Computed values

According to DD-PBE0 on HSE06 geometries, Au substituting for Si in 4H-CSi in P63mc, no. 186 (4H polytype, charge +1, spin 1, on the hexagonal site of Si, about Cs symmetry, nucleus: Au with 4 C at 2.09 to 2.14 Å, part of the defect, 2.14 Å from the atom with the most spin) (remark: the ground state is unsure) has a Voronoi spin population of the atom of 0.381 electrons.
At the transition-state theory with Eckart tunneling on r2SCAN-D4//ωB97X-D3(BJ) level, the reaction of Ir(C5H7O2)(cod) with BCl3 in the gas phase to give Ir(cod)Cl and BCl2OC(CH3)(CHC(CH3)(O)) (acac: acetylacetonate, cod: 1,5-cyclooctadiene) (remark: not checked against measurements; overstated, as the saddle lies below the reactants) shows a log₁₀ of the rate coefficient in cm³ molecule⁻¹ s⁻¹ at 100 °C in the high-pressure limit of -16.0, a log₁₀ of the rate coefficient in cm³ molecule⁻¹ s⁻¹ at 200 °C in the high-pressure limit of -15.9, a log₁₀ of the rate coefficient in cm³ molecule⁻¹ s⁻¹ at 300 °C in the high-pressure limit of -15.8 and a log₁₀ of the rate coefficient in cm³ molecule⁻¹ s⁻¹ at 400 °C in the high-pressure limit of -15.7.